{"compound": "amorphous In-Ga-Zn oxide (In:Ga:Zn = 1:4:1)", "system": "O atom (bonded to 1 In and 2 Ga at 1.90 to 2.20 Å), defect-free, quenched sample 1", "method": "r2SCAN with semicore states", "remark": "such values missed their lab check; a learned potential made the glass", "quadrupole coupling C_Q of ¹⁷O [MHz]": 5.68}